r2SCAN meta-GGA run on Sr(BH4)2 (Pbcn) finished: first moment of the normalized strontium partial phonon density of states = 100 cm^-1, first moment of the normalized boron partial phonon density of states = 566 cm^-1, first moment of the normalized hydrogen partial phonon density of states = 1305 cm^-1
r2SCAN meta-GGA run on CaRhRuO6 (calcium rhodium ruthenium oxide) (P-31c, no. 163) finished: first moment of the normalized phonon density of states = 353 cm^-1, Θ_D from the first moment of the phonon DOS = 677 K, largest gap in the vibrational density of states (VDOS) = 63 cm^-1, energy of zero-point lattice vibrations = 65.6 meV atom⁻¹, specific heat c_v at 298 K = 0.507 J/g·K